First-principles data

HgClI (space group P-4m2)
functional: GGA-PBEsol
remark: doubtful: it includes the strain energy of another functional's geometry
E_f: -0.58 eV/atom